Calculated properties

| compound | space group | system | functional | calculated band gap [eV] | observed |
|---|---|---|---|---|---|
| hexagonal Ta2RuFe3 | P63/mmc | (10-10) surface, 4.1 Å thick film | PBEsol+DMFT | 0.00 | - |
| cubic KNa3Nb4O12 | Im-3m | - | MN12-SX | 3.27 | - |
| In2Te5(II) | C2/c | free-standing 2D crystal, 3-layer | HSE12 | 1.52 | - |
| monoclinic W2MoS4Te2 | Cm | - | HSE06+D3 | 1.32 | - |
| Ir3Si | - | slab cut parallel to the (101) plane, t ≈ 11 Å, outermost Ir atoms replaced with Pt | PBEsol | 0.00 | - |
| InGa3Te2S2 | Pm | - | rev-vdW-DF2 | 0.28 | - |
| monoclinic Mg4Rh2IrAu | C2/m | - | mBEEF | 0.00 | - |
| Pt4Ni | I4/m | (110) surface, 8.6 Å film | HSE06 | 0.00 | - |
| Ba2LuWO6 | Fm-3m | (110) surface, 5.9 Å film | N12 | 0.00 | - |
| Mg2HgZnSe4 | I-42m | (100) surface, 8.9 Å film | PBEsol | 1.14 | - |
| trigonal CdI2 | P-3m1 | free-standing 2D crystal, 2-layer | PBEsol+D3(BJ) | 2.35 | bulk CdI2 (phase not stated): band gap 3.48 eV |
| In6AsSb5 | Amm2 | (010) surface, 8.9 Å film | r2SCAN | 0.00 | - |